Calculated properties

PbBa3Br8 (I4/mmm) was studied in r²SCAN+rVV10, where its 5p orbital population per Ba atom (occupied states) equals 6.0, its VBM-referenced center of mass of the occupied Ba 5p partial DOS equals -11.14 eV, its 6s orbital population per Pb atom (occupied states) equals 2.0, its VBM-referenced center of mass of the occupied Pb 6s partial DOS equals -6.39 eV, its 6p orbital population per Pb atom (occupied states) equals 1.3 and its 4p orbital population per Br atom (occupied states) equals 5.7.